{"formula": "polar orthorhombic (Pca21) HfO2 with Ga on 9.38% of the cation sites and V on 9.38% of the cation sites", "case": "stress-free, one quasi-random Hf26Ga3V3O64 cell", "xc": "r²SCAN+rVV10", "remark": "not checked against measurements; uncertain, as one strain is very soft", "BH [GPa]": 164, "Hill shear modulus, GH [GPa]": 80}
{"formula": "SiO2 on Si(001)", "case": "added Sb atom (bonded to 3 Si at 2.57 to 2.63 Å; 0.3 Å into the Si from the interface) at a Si dangling bond (backed by three Si, a model of the Pb1 centre) with Sb in place of the Si (charge 0; 0.3 Å into the Si from the interface) in a stack", "xc": "PBEsol ΔSCF on HSE06 geometries", "remark": "atoms' shifts narrowly missed their lab check; one small model of the interface", "difference of the Sb 3d binding energy from that of gaseous SbH3 (the solid's counted from the valence band maximum of Si, and the gas's from the vacuum level) [eV]": -7.66}
{"formula": "cyclo[CCHCHCHCHCH] adsorbed on Si-terminated tetragonal WSi2(112) precovered with 14.5 Si per nm²", "case": "surface cell area 1.24 nm²", "xc": "rev-vdW-DF2", "remark": "the surface itself rearranges; the layer rearranges into a lower form than its reference; the search may have missed a lower arrangement of the layer", "net QTAIM charge on the adsorbate [e]": -0.66, "adsorbate-induced work function change [eV]": -0.49, "top harmonic vibrational frequency of the adsorbed species [1/cm]": 3100}
{"formula": "reaction HfCp2Cl2* + H* → HfCpCl2* + CpH* on Hf/N-terminated HfN(100)", "xc": "harmonic transition-state theory on r²SCAN+rVV10//rev-vdW-DF2", "remark": "the same calculation in rev-vdW-DF2 missed its lab check on barriers; a lower minimum lies just before the saddle; only an estimate, as no saddle converged", "log10 of the forward rate constant in s⁻¹ at 200 °C, per site at unit coverages": -0.2, "log10 of the forward rate constant in s⁻¹ at 300 °C, per site at unit coverages": 1.9, "log10 of the forward rate constant in s⁻¹ at 400 °C, per site at unit coverages": 3.4}